First-principles data

HSE06 predicts that TaFePd4 in Cmmm (remark: doubtful: it includes the strain energy of another functional's geometry) has an E$_{form}$ of -0.4 eV per atom. r²SCAN gives rhombohedral La$_3$Pt$_7$Pd$_2$ in R$\bar{3}$m, No. 166 an E$_{form}$ of -1.0 eV per atom. PBEsol gives rhombohedral ZnZrF$_6$ in R$\bar{3}$, No. 148 an E$_{form}$ of -3.2 eV per atom. PET-OMat-S (machine-learned potential) predicts that rhombohedral SmCsSe$_2$ in R$\bar{3}$m, No. 166 has an E$_{form}$ of -1.7 eV per atom. mBEEF predicts that tetragonal In$_8$P$_2$As$_4$BiSb in I$\bar{4}$2m, No. 121 (remark: doubtful: it includes the strain energy of another functional's geometry) has an E$_{form}$ of -0.2 eV per atom. HSE06 predicts that Mg2CdHg2Te5 in C2221 has an E$_{form}$ of -0.6 eV per atom. HSE06 gives La2Pd6In in P-3m1 an E$_{form}$ of -0.9 eV per atom. PET-MAD-S 1.6 (machine-learned potential) gives rhombohedral Ga$_2$Al$_2$P$_3$Sb in R3m, No. 160 an E$_{form}$ of -0.5 eV per atom.